[r²SCAN] FeGe [C2/m], (31-2) surface, ending in FeGe2 over 2 Fe: γ_surf = 1.32 J/m²
[r²SCAN] B11 AgZr(100), half a layer of AgZr termination above AgZr: outward relaxation of surface Zr atoms relative to the slab center = -0.22 angstrom, outward relaxation of surface Ag atoms relative to the slab center = -0.09 angstrom
[r²SCAN on a learned potential's paths] AlBa3Ge2 [Pnma, #62], Vac_Ba migration, path: the easiest: activation energy for migration = 0.61 eV
[HSE06] B2Cu2S3Se [C2, #5], S-on-B antisite defect (S_B): (+/0) defect level above the top of the valence band = 0.24 eV, (+/0) defect level below the bottom of the conduction band = 2.33 eV, (0/−) defect level above the top of the valence band = 1.05 eV, (0/−) defect level below the bottom of the conduction band = 1.52 eV, (−/2−) defect level above the top of the valence band = 1.55 eV, (−/2−) defect level below the bottom of the conduction band = 1.02 eV
[r²SCAN] O6RuSr4 [R-3c, #167], neutral O vacancy defect (Vac_O), under oxygen-rich conditions: ΔEf = 4.92 eV
[HSE06] BiInS3 [P21/m], Co on In's site: (2+/−) defect level above the top of the valence band = 0.48 eV, (2+/−) defect level below the bottom of the conduction band = 1.49 eV
[r²SCAN] Pt3In0.75Zr0.25 [Pm-3m, #221], substitutionally disordered alloy: formation energy from the elements = -0.62 eV per atom
[r²SCAN] Zn3P2S8 [P-4n2], neutral S vacancy, site 8i at 0.03 0.24 0.37, S-rich: formation energy without structural relaxation = 1.95 eV, total moment difference (final − initial) = 0.0 μ_B